Computed values

amorphous HfO2 with 6.7 OH per nm², N atom (in C9H17N2Zr; bonded to 2 C and Zr) of the adsorbed product of the step O-H* + ZrCp(NMe2)3 → O-Zr(C5H5)(NMe2)2* + HNMe2, coverage 0.84 per nm² | PBEsol ΔSCF on r2SCAN+rVV10 geometries (remark: its lab check passed, but had no case like this; one small patch, and a learned potential made the glass; the product may have lower forms) | E_B(N 1s) (adsorbate-free surface E_vac = 0, calibrated to one experimental line) 402.03 eV